{"compound": "first intermediate in the aqueous cleavage of the B-O bond of B(OH)F-OSi(OH)3 (a cluster model of borosilicate glass) by acid hydrolysis with H3O⁺", "system": "3 further explicit waters, etchant at 1 mol/L, associative path; at this point: adduct", "method": "ωB97M-V/SMD//B3LYP-D4", "B-O Wiberg bond order (bond to the leaving group)": 0.84, "intrinsic atomic orbital charge on the central B [e]": 0.99, "intrinsic atomic orbital charge on the leaving O [e]": -0.89}
{"compound": "first transition state in the aqueous cleavage of the B-O bond of B(OH)2-OH by H2O2 (keeping its O-O bond)", "system": "3 further explicit waters, etchant at 1 mol/L, associative path; at this point: B-O forms and H transfer", "method": "ωB97M-V/SMD//B3LYP-D4", "B-O Wiberg bond order (bond to the leaving group)": 0.83, "intrinsic atomic orbital charge on the central B [e]": 0.91, "intrinsic atomic orbital charge on the leaving O [e]": -0.77, "B-O Wiberg bond order (forming bond)": 0.48}
{"compound": "the third transition state in the aqueous cleavage of the B-O bond of BF2-OSi(OH)3 (a cluster model of borosilicate glass) by water (helped by H3PO4)", "system": "3 further explicit waters, etchant at 1 mol/L, associative path; at this point: B-O breaks", "method": "ωB97M-V/SMD//B3LYP-D4", "B-O Wiberg bond order (bond to the leaving group)": 0.19, "intrinsic atomic orbital charge on the central B [e]": 1.10, "intrinsic atomic orbital charge on the leaving O [e]": -0.86}
{"compound": "the second intermediate in the aqueous cleavage of the B-O bond of BF2-OSi(OH)3 (a cluster model of borosilicate glass) by HF with H3O⁺", "system": "3 further explicit waters, etchant at 1 mol/L, its parts already together, associative path; at this point: adduct", "method": "ωB97M-V/SMD//B3LYP-D4", "B-O Wiberg bond order (bond to the leaving group)": 0.60, "intrinsic atomic orbital charge on the central B [e]": 1.10, "intrinsic atomic orbital charge on the leaving O [e]": -0.76}
{"compound": "first transition state in the aqueous cleavage of the B-O bond of B(OH)F-OSi(OH)3 (a cluster model of borosilicate glass) by HF2⁻", "system": "3 further explicit waters, etchant at 1 mol/L, associative path; at this point: B-F forms", "method": "ωB97M-V/SMD//B3LYP-D4", "B-O Wiberg bond order (bond to the leaving group)": 0.91, "intrinsic atomic orbital charge on the central B [e]": 1.00, "intrinsic atomic orbital charge on the leaving O [e]": -0.90, "B-F Wiberg bond order (forming bond)": 0.22}
{"compound": "first transition state in the aqueous cleavage of the B-O bond of B(OH)F-OSi(OH)3 (a cluster model of borosilicate glass) by H3PO4", "system": "3 further explicit waters, etchant at 1 mol/L, associative path; at this point: B-O forms and 2 H transfers", "method": "ωB97M-V/SMD//B3LYP-D4", "B-O Wiberg bond order (bond to the leaving group)": 0.91, "intrinsic atomic orbital charge on the central B [e]": 0.99, "intrinsic atomic orbital charge on the leaving O [e]": -0.89, "B-O Wiberg bond order (forming bond)": 0.24}
{"compound": "the second transition state in the aqueous cleavage of the B-O bond of B(OH)2-OPO(OH)2 (a cluster model of borophosphosilicate glass) by HF2⁻", "system": "3 further explicit waters, etchant at 1 mol/L, associative path; at this point: B-O breaks", "method": "ωB97M-V/SMD//B3LYP-D4", "B-O Wiberg bond order (bond to the leaving group)": 0.24, "intrinsic atomic orbital charge on the central B [e]": 0.99, "intrinsic atomic orbital charge on the leaving O [e]": -0.98}
{"compound": "the third transition state in the aqueous cleavage of the B-O bond of B(OH)2-OSi(OH)3 (a cluster model of borosilicate glass) by acetic acid", "system": "3 further explicit waters, etchant at 1 mol/L, associative path; at this point: B-O breaks", "method": "ωB97M-V/SMD//B3LYP-D4", "B-O Wiberg bond order (bond to the leaving group)": 0.30, "intrinsic atomic orbital charge on the central B [e]": 0.93, "intrinsic atomic orbital charge on the leaving O [e]": -0.84}